First-principles data

According to r2SCAN, barite-type CaSO₄ has a calculated VBM–CBM gap of 6.97 eV.

According to PBE, HfGe2O6 (space group P-31m) has a calculated VBM–CBM gap of 3.84 eV.

According to HSE06, Rb3TlY2O6 (space group C2/m) has a calculated VBM–CBM gap of 3.32 eV.

According to HSE06, FeAlSb2O8 (space group P2/m) has a calculated VBM–CBM gap of 3.54 eV.

At the r²SCAN+rVV10 level, Sr₄SbI₅ (space group Cmmm) shows a calculated VBM–CBM gap of 1.76 eV.

At the PBE level, HfSn(PO₄)₂ (space group C2) (ISPIN = 1) shows a calculated VBM–CBM gap of 4.33 eV.

At the HSE06 level, Tl₃CdF₅ (space group C2/m) shows a calculated VBM–CBM gap of 3.62 eV.

At the r²SCAN+rVV10 level, CrSbTe (space group Pca2₁) shows a calculated VBM–CBM gap of 0.52 eV.